First-principles data

Task: estimate the PBE+D3(BJ) result for Bi₃Ga₂In₂P [No. 25] (using the In₂Al₂PBi₃ cell parameters).
Answer: average DOS within approximately ±0.2 eV of the Fermi level 0.088 states/eV per atom

Task: estimate the PBE+D3(BJ) result for fluorite calcium fluoride (+0.5% axial strain in the [001] direction).
Answer: lowest zone-center optical phonon frequency (negative if imaginary) 244.5 1/cm